{"formula": "fcc nickel", "xc": "r2SCAN", "N(E) within ~0.2 eV of EF [states/eV per atom]": 1.379, "average electron speed at the Fermi level [10⁵ m/s]": 3.325, "spin polarization near EF [%]": -79.63, "maximum spin magnetic moment on a single atom [μB]": 0.748, "experimental value": "ordered moment = 0.6 μB (fcc, for Ni, 0 K, neutron diffraction)"}
{"formula": "CrB-type CuZr", "xc": "SCAN", "N(E) within ~0.2 eV of EF [states/eV per atom]": 0.883, "average electron speed at the Fermi level [10⁵ m/s]": 2.459}
{"formula": "β-Zr", "sg": "Im-3m", "xc": "r2SCAN", "N(E) within ~0.2 eV of EF [states/eV per atom]": 1.606}
{"formula": "MnTe", "sg": "P63/mmc", "xc": "PW91", "remark": "doubtful", "N(E) within ~0.2 eV of EF [states/eV per atom]": 0.283}
{"formula": "Ti-Co-Be compound TiCo₂Be", "sg": "Fm3̄m, cubic", "xc": "PBE", "remark": "doubtful", "N(E) within ~0.2 eV of EF [states/eV per atom]": 0.156}
{"formula": "Ti-Mo-Nb-Ru compound Ti₂MoNbRu₄", "sg": "Pmmm, orthorhombic", "xc": "r2SCAN", "N(E) within ~0.2 eV of EF [states/eV per atom]": 0.783}
{"formula": "zirconium titanium silicide ZrTiSi₄", "sg": "F222, orthorhombic", "xc": "LDA", "N(E) within ~0.2 eV of EF [states/eV per atom]": 0.362}
{"formula": "chromium hafnium zirconium nitride Cr₂HfZrN₄", "sg": "Cmmm, orthorhombic", "case": "biaxial ε∥ = -3%, (001) plane", "xc": "WC", "N(E) within ~0.2 eV of EF [states/eV per atom]": 0.341, "spin polarization near EF [%]": 8.58, "maximum spin magnetic moment on a single atom [μB]": 2.504}
{"formula": "Ti-Ta-Ru compound TiTaRu₂", "sg": "P4/mmm, tetragonal", "case": "under uniaxial strain of +1% in the [001] direction", "xc": "PBE", "N(E) within ~0.2 eV of EF [states/eV per atom]": 0.777, "average electron speed at the Fermi level [10⁵ m/s]": 3.331, "ΔE vs. the undeformed cell [meV/atom]": 0.254, "longitudinal stress in uniaxial tension (+) or compression (−) [GPa]": 0.870}
{"formula": "AuInSn", "sg": "Cm", "xc": "PBEsol", "N(E) within ~0.2 eV of EF [states/eV per atom]": 0.329}
{"formula": "manganese niobium arsenide MnNbAs₂", "sg": "P3̄m1, trigonal", "case": "biaxial ε∥ = +1%, (0001) plane", "xc": "PBEsol", "N(E) within ~0.2 eV of EF [states/eV per atom]": 0.651, "average electron speed at the Fermi level [10⁵ m/s]": 2.998, "spin polarization near EF [%]": -22.71, "maximum spin magnetic moment on a single atom [μB]": 2.238, "ΔE vs. the undeformed cell [meV/atom]": 1.269, "mean in-plane stress (negative in compression) [GPa]": 1.180}
{"formula": "hafnium titanium germanide HfTiGe₂", "sg": "Cmmm, orthorhombic", "case": "under uniaxial strain of +1.5% in the [010] direction", "xc": "PBEsol", "N(E) within ~0.2 eV of EF [states/eV per atom]": 0.514}
{"formula": "CdIn₂GeO₆", "sg": "P6̄m2, hexagonal", "case": "at a pressure of 7.5 GPa", "xc": "PBEsol", "N(E) within ~0.2 eV of EF [states/eV per atom]": 0.087}
{"formula": "hafnium titanium silicide HfTi₃Si₄", "sg": "Pmmm, orthorhombic", "xc": "PBE", "N(E) within ~0.2 eV of EF [states/eV per atom]": 0.538}
{"formula": "Ir2PtNiSi4", "sg": "Pm", "case": "+2.4% biaxial strain in the (100) plane", "xc": "PBE", "N(E) within ~0.2 eV of EF [states/eV per atom]": 0.171}
{"formula": "hafnium vanadium silicide HfV₃Si₄", "sg": "Pm, monoclinic", "case": "cell parameters taken from HfTi₃Si₄", "xc": "LDA", "N(E) within ~0.2 eV of EF [states/eV per atom]": 0.795}
{"formula": "Pb2SnNbO6", "sg": "P4/mmm", "xc": "LDA", "N(E) within ~0.2 eV of EF [states/eV per atom]": 0.371}
{"formula": "scandium titanium carbide ScTiC₂", "sg": "R3̄m, rhombohedral", "xc": "PBEsol", "N(E) within ~0.2 eV of EF [states/eV per atom]": 0.432, "average electron speed at the Fermi level [10⁵ m/s]": 5.630}
{"formula": "Cu-Cd-Sn compound Cu₂CdSn", "sg": "P6̄m2, hexagonal", "case": "biaxial ε∥ = +2.4%, (112̄0) plane", "xc": "PBE", "N(E) within ~0.2 eV of EF [states/eV per atom]": 0.459, "average electron speed at the Fermi level [10⁵ m/s]": 9.509, "mean in-plane stress (negative in compression) [GPa]": 0.842}
{"formula": "Pd₂GeSi", "sg": "Pmc2₁, orthorhombic", "xc": "PBE", "N(E) within ~0.2 eV of EF [states/eV per atom]": 0.276}
{"formula": "PtTeSe", "sg": "P3m1, trigonal", "xc": "optB88-vdW", "N(E) within ~0.2 eV of EF [states/eV per atom]": 0.318, "average electron speed at the Fermi level [10⁵ m/s]": 4.668}
{"formula": "titanium tantalum selenide TiTaSe₄", "sg": "P3̄m1, trigonal", "xc": "LDA (VWN)", "N(E) within ~0.2 eV of EF [states/eV per atom]": 0.478}
{"formula": "Pt-Pd-Cd compound PtPd₂Cd", "sg": "C2/m, monoclinic", "case": "biaxial ε∥ = +1.5%, (100) plane", "xc": "PBE", "N(E) within ~0.2 eV of EF [states/eV per atom]": 0.848, "average electron speed at the Fermi level [10⁵ m/s]": 3.262}
{"formula": "AuInSe2", "sg": "P3m1", "xc": "PBEsol", "N(E) within ~0.2 eV of EF [states/eV per atom]": 0.178}